formula; symmetry; system; method; remark; result; expt.
CuLaOTe; P4/nmm; -; HSE06; without LO-TO splitting; highest phonon wavenumber at q = 0 (without LO–TO splitting) 419 1/cm; -
AgLiSe; F-43m; -; SCAN0; -; calculated VBM–CBM gap 1.75 eV; -
Zn3Ca3S4Te2; P3m1; -; HSE06; -; "calculated minimum vertical band gap 0.946 eV; hole effective mass (harmonic mean over directions) 0.709 m_e"; -
Tl3La3S3TeSe2; Cm; shear strain of +5.4% between the [100] and [010] directions; r²SCAN; without LO-TO splitting; highest phonon wavenumber at q = 0 (without LO–TO splitting) 225 1/cm; -
CuPt6Sb; Fm-3m; -; vdW-DF-C09; without LO-TO splitting; highest phonon wavenumber at q = 0 (without LO–TO splitting) 200 1/cm; -
SrMgZnGa2; I-4m2; at 4 GPa; HISS; without LO-TO splitting; highest phonon wavenumber at q = 0 (without LO–TO splitting) 268 1/cm; -
Au2Sr2AsPO8; Amm2; -; PBEsol; -; mean atomic volume 14.6 A^3/atom; -
WGe2; I4/mmm; -2% (001) biaxial strain; r2SCAN+rVV10; -; mean atomic volume 14.5 A^3/atom; -
WAlInO6; P-31c; under biaxial strain of +3% in the (0001) plane, other dimensions fixed; PBEsol; without LO-TO splitting; highest phonon wavenumber at q = 0 (without LO–TO splitting) 764 1/cm; -
AuGaTe2; I-42d; -; vdW-DF2; -; formation enthalpy -0.24 eV atom⁻¹; -
ScCuGeS4; I-4; -; r²SCAN; -; electron effective mass 1.18 m_e; -
β-BeO; -; +1% [110] uniaxial strain; WC; -; calculated VBM–CBM gap 7.19 eV; unstrained BeO (P63mc): band gap 10.6 eV